With rVV10, we obtain for stannic selenide (#160) (remark: doubtful: it relaxed to a cell whose proportions differ from the given one's by over 8%; without LO-TO splitting) a highest optical phonon frequency at Γ of 178 cm-1. With PBEsol, we obtain for RhScAl₂S₆ (#148) a formation enthalpy of -1.11 eV atom⁻¹. Calculations on Sr2ZnBiAs (Cmc21) with PET-OMat-S+D3(BJ) (machine-learned potential) yield a formation enthalpy of -0.81 eV atom⁻¹. With r2SCAN, we obtain for TaIn₃ (#139) a calculated density of 10.55 g/cc, a ⟨d_NN⟩ of 2.959 angstrom, an a-axis lattice constant of 4.185 angstrom, a lattice parameter c of 9.443 angstrom and a mean distance d_avg of the 12 nearest atoms from the Ta site of 3.090 angstrom. Calculations on Ag2ZrSeTe2 (Cmc21) with r2SCAN yield a formation enthalpy of -0.62 eV atom⁻¹. With PBEsol, we obtain for MgCd6Se6Te (R3m) an incompressibility of 49 GPa. Calculations on Hf₂ZrSnSe₈ (#156) with r²SCAN+D3(BJ)-ATM yield an electron effective mass of 0.50 m0. Calculations on ZrIrCu (#63) with HSE06 yield a lowest ω_opt(Γ) (< 0 if imaginary) of 89.79 cm-1. With HISS, we obtain for Sc2Si (P-3m1) a calculated VBM–CBM gap of 0.00 eV. With EAM (force field), we obtain for L21 Co₂FeAl (-3% equibiaxial strain in (001)) a total energy per atom referenced to zero strain of 10.83 meV atom⁻¹ and a ⟨σ_∥⟩ (tension positive) of -4.266 GPa. With CAM-B3LYP, we obtain for Rb₂CdF₂I₂ (#139) (-1.5% biaxial strain in (001), no Poisson relaxation) a calculated VBM–CBM gap of 6.38 eV. Measurements on Ni3Sn (P63/mmc) find a formation enthalpy of -99.6 kJ/mol (LT, 298 K, nominal composition Ni0.74Sn0.26, tin solution calorimetry). Calculations on Ni3Sn (P63/mmc) with r2SCAN yield a formation enthalpy of -0.13 eV atom⁻¹.